Simulation summary

acetic acid adsorbed on bare bixbyite Y2O3(111), coverage 0.52 per nm², intact by r2SCAN+rVV10 (remark: at best metastable, as a reacted form is lower in r2SCAN+rVV10) => adsorbate binding energy Eb (more negative = stronger binding) -1.61 eV
CN on Te's site in free-standing monolayer 2H-MoTe2 by rev-vdW-DF2 (remark: a lower bound, as the guest's own compounds aren't counted; not checked against measurements) => formation energy of the neutral defect under Mo-rich conditions, with C from graphite and N from N₂ gas 1.99 eV, formation energy of the neutral defect under Te-rich conditions, with C from graphite and N from N₂ gas 2.26 eV
the Al adatom on Al/Cu-terminated C2/m CuAl(100), ideal cut, lowest-energy termination, cell with β = 125° by r2SCAN + transition-state theory with r2SCAN vibrations (remark: this method missed its lab check on pure metals' adatoms; this ideal face wouldn't be stable in equilibrium) => log10 of the surface-defect hopping diffusivity in cm²/s at 300 °C, parallel to [01̄0] -4.9, lg(δD) for surface mass transport parallel to [01̄0], δD in cm³/s, T = 100 °C, stoichiometric crystal -19.2, lg(δD) for surface mass transport parallel to [01̄0], δD in cm³/s, T = 300 °C, stoichiometric crystal -15.8, lg(δD) for surface mass transport parallel to [01̄0], δD in cm³/s, T = 400 °C, stoichiometric crystal -14.9
amorphous In-Ga-Zn oxide (In:Ga:Zn = 1:2:1), O atom (bonded to 1 In, 2 Ga and 1 Zn; 3.19 Å from the defect) at an O vacancy holding one H (charge -1; as H on metal; the missing O was bonded to 1 In, 2 Ga and 1 Zn; nearest metals Ga at 1.8 Å, In at 2.0 Å, In at 2.2 Å, Zn at 2.5 Å and In at 3.2 Å) by r²SCAN (remark: such values missed their lab check; a learned potential made the glass; the structure isn't a minimum in HSE06; metals trap two of the electrons, and in HSE06 such forms are almost never as stable as charge +1) => C_Q (e²qQ/h) of ¹⁷O 2.09 MHz, quadrupolar asymmetry 0.45
amorphous TiO2 with 4.1 OH per nm², reaction O-[C3H9Si]* + Ti(NMe2)4 → O-Ti(NMe2)3* + [C3H9Si]NMe2 (Ti(NMe2)4 = tetrakis(dimethylamido)titanium) at a full inhibitor layer of (dimethylamino)trimethylsilane (bound by SiMe3(NMe2) + H* → SiC3H9* + C2H7N; 3.4 per nm²), less one molecule per cell,, 1.46 nm² cell, gas at 10 Pa by transition-state theory on optB88-vdW//r2SCAN+rVV10 (remark: not checked against measurements; one patch of a glass that a learned potential made; with estimated vibrations) => lg(r_net / s⁻¹) per site, competing pathways excluded, T = 150 °C -19.0, lg(r_net / s⁻¹) per site, competing pathways excluded, T = 250 °C -16.2, lg(r_net / s⁻¹) per site, competing pathways excluded, T = 350 °C -14.3
CH₂F₂/NiSi(010) adsorption system, bare substrate, Pnma axes with b < a and b < c, undissociated, 0.89 molecules/nm² by r2SCAN+rVV10 (remark: the thin slab distorts; the surface is metastable, as it has a lower form; at best metastable, as a reacted form is lower in r2SCAN+rVV10) => distortion energy of the surface on adsorption 0.01 eV, E_def(adsorbate) 0.01 eV, interaction energy of adsorbate and substrate frozen in their adsorbed geometries -0.34 eV, adsorption energy contribution from nonlocal vdW correlation -0.17 eV, zero-point vibrational energy difference upon adsorption 0.02 eV, highest-frequency harmonic mode of the adsorbate 3112 cm⁻¹
bare Mo(110) surface, ordered monolayer of the carboxylic acid C11H5F17O2 (R-COOH → RCOO* + ½ H2, R = 1H,1H,2H,2H-perfluorodecyl), coverage 2.86 molecules nm⁻², 1 per surface cell by rev-vdW-DF2 (remark: this kind of calculation missed its lab check; such tilts were far too large; a carboxylate has bent over, and binds through its carbon too) => chain tilt angle from the surface normal 45 degrees
W_Mo with adjacent adsorbed H in monolayer 2H-MoS₂ without substrate by rev-vdW-DF2 (remark: not checked against measurements) => formation energy when neutral (from bcc W, H2 gas and bcc Mo) 1.80 eV
aqueous cleavage of the Hf-O bond of Hf(OH)3-OY(OH)2(H2O) (a cluster model of doped or mixed HfO2) by HF, pathway with the entering group first bound to the metal, at 1 M etchant with 3 more explicit waters by ωB97M-V/SMD//B3LYP-D4 (remark: this method missed its lab check; the metal has fewer neighbors than in many solids, so may react far more easily than its film; the metal may hold too few waters; ωB97M-V's barriers on metals are below measured ones; forms with a further bridge, which can be much lower, were left out) => ΔG‡ component at 25 °C from the electronic energy in vacuum 53.6 kJ mol⁻¹, implicit solvation contribution to the free energy barrier at 25 °C 7.2 kJ mol⁻¹, zero-point vibrational energy (ZPVE) contribution to the Gibbs energy of activation at 25 °C 0.8 kJ mol⁻¹, thermal enthalpy contribution to the Gibbs free energy of activation at 25 °C -1.5 kJ mol⁻¹, entropic contribution (−TΔS‡) to the Gibbs free energy of activation at 25 °C 2.3 kJ mol⁻¹
CH₃C(O)CHCO adsorbed on the Cu (111) facet by detailed balance with unit sticking on optB88-vdW//rev-vdW-DF2 (remark: the same calculation in rev-vdW-DF2 missed its lab check on binding energies) => log10(k_des/s⁻¹) at 200 °C 8.1, log10(k_des/s⁻¹) at 300 °C 9.8, log10(k_des/s⁻¹) at 400 °C 11.0
dipolar dissociation (DD) channel e⁻ + SiHCl₂I → I⁻ + [SiHCl₂]⁺ + e⁻ (gas phase) by CCSD(T)//ωB97X-D3(BJ) (remark: not checked against measurements) => 0 K thermochemical limit for the reaction 7.94 eV
paratellurite (tellurium dioxide), Al(Te) defect, μi = μi(pure element) for every species by r2SCAN with HSE06 band edges (remark: not checked against measurements) => E_form (EF at midgap) -4.42 eV, equilibrium charge state for a mid-gap Fermi level -1 e
vacant O site near the interface of amorphous Al₂O₃ on bixbyite-phase In₂O₃(001), 1.2 Å into the a-Al₂O₃ from interface 1 by TASK (remark: one site in one model; shallow levels aren't counted; a lower structure may be missing) => stable net charge for EF anywhere between Ev and Ec of bixbyite In₂O₃ 2 e
reaction Ir(CH2CHCHCH2)Cp(g) + 1/4 N2H4(g) → Ir(s) + CpH(g) + CH2CHCHCH2(g) + 1/4 N2(g) by optB88-vdW//rev-vdW-DF2 (remark: this method missed its lab check, putting depositions too far uphill) => electronic reaction energy ΔEr -0.81 eV, Gibbs free energy change at 200 °C for gaseous reactants and products each at 1 bar -1.78 eV, Gibbs free energy change at 300 °C for gaseous reactants and products each at 1 bar -1.96 eV, Gibbs free energy change at 400 °C for gaseous reactants and products each at 1 bar -2.14 eV
low-density a-InGaZnO₄ (ρ = 5.24 g/cm³), In atom (bonded to 5 O; 3.84 Å from the defect) at interstitial H (charge +1; as a hydroxyl; nearest metals Zn at 2.7 Å, Zn at 2.7 Å, Zn at 2.7 Å, Zn at 3.5 Å and In at 3.8 Å) by r²SCAN (remark: such values missed their lab check, which had only other elements; a learned potential made the glass) => indium-115 quadrupolar coupling C_Q 221 MHz, quadrupolar asymmetry 0.74
molybdenum mononitride (Pnma), Si hopping between interstitial positions, a > c > b by PBEsol on r2SCAN geometries (remark: not checked against measurements; the perfect host can distort, which makes this less sure) => activation energy for migration in the [010] direction 1.73 eV, migration barrier within the (100) plane 1.80 eV, migration barrier in all three dimensions 3.16 eV, formation energy of the highest transition state for Si migration, referenced to bulk Si 7.96 eV